When 2,2,6,6-tetramethyl-3,5-heptanedione (enol) adsorbed on α-cristobalite SiO2(101) with 2.4 OSiMe3 and 2.4 OH per nm² (coverage 0.61 per nm², intact) is calculated with r²SCAN+rVV10 (remark: not checked against measurements; one of several forms of this termination), the Ead (negative values indicate attraction to the surface) is -0.79 eV. We ran rev-vdW-DF2//r²SCAN+rVV10 on GaMe3 adsorbed on amorphous Al2O3 with 7.2 OH per nm² (not dissociated, surface concentration 0.90E14 cm-2) (remark: not checked against measurements; one small patch, and a learned potential made the glass; the surface is metastable, as it has a lower form; a bond of the surface opens) and found that its Ead (negative values indicate attraction to the surface) is -1.08 eV.